First-principles data

Compound; Symmetry; System; lab value; Functional; Remark; net magnetic moment μ [μ_B/atom]
Sr-Ni-Mn-Zn compound SrNiMnZn; R3m, No. 160; -; -; r2SCAN+rVV10; -; 1.05
EuY₂O₄I; P4/mmm, No. 123; on the lattice of EuSb2O4I; -; PBEsol; -; 0.75
CrFe5Ir2N2; I4/mmm; -; -; PBEsol; doubtful: two programs disagree under PBEsol; 0.95
L12 VPd₃; -; +0.8% biaxial strain in the (111) plane; -; r2SCAN+rVV10; "not the ground state; doubtful"; 0.33
Mn2FeAl3; P4/mmm; +4.5% shear strain between [001] and [110]; -; r2SCAN; -; 1.06
V₄SiS₈; F-43m, No. 216; -; -; rMS-RPBEl; -; 0.31
Mn2NiMoO6; R3; -; -; r2SCAN-L; doubtful; 0.68
Ti-Cr-Ni-Al compound TiCrNiAl; F-43m, No. 216; -; -; LDA; -; 0.65
Fe-Ni compound FeNi₃; I4/mmm, No. 139; -; FeNi3 (Cu3Au type, Pm-3m): saturation moment per atom = 1.2 μB (0 K, ordered state); PBEsol; -; 1.12
cadmium manganese selenide Cd₃MnSe₄; R3m, No. 160; -; -; r2SCAN; not the ground state; 0.62
francium osmium fluoride FrOsF₆; R-3m, No. 166; -1% biaxial strain in the (10-10) plane; -; r2SCAN+D3(BJ)-ATM; -; 0.38
Fe-Pd compound Fe₂Pd; Fd-3m, No. 227; -; -; r2SCAN; -; 1.99
Fe-Pt-Hg compound FePt₂Hg; P4/mmm, No. 123; -; -; LDA (VWN); -; 0.89
L21 MnRh₂Al; -; -; -; PBEsol; -; 1.01
Pt3Rh; P-6m2; on the lattice of Pt3Au; -; LDA; -; 0.00
hafnium niobium vanadium nitride HfNbVN₃; P312, No. 149; -; -; HSE06; -; 0.17